DFT results

Formula; Space group; Case; Theory; Remark; Result
Rb2AuCuTe2; C2/m, no. 12; -; r²SCAN; -; mean electron mass 0.34 m_e
WCo2Ni; I4/mmm, no. 139; -; mBEEF; -; volume 11 Å³/atom
AgMnSe2(11-20) surface; R3m, no. 160; film 5.5 angstroms in thickness; r²SCAN; not the ground state; net moment 1.0 μB/atom
Ba2CuNi3P8; P-4m2, no. 115; -; PET-OMat-S (machine-learned potential); -; energy of formation -0.6 eV/atom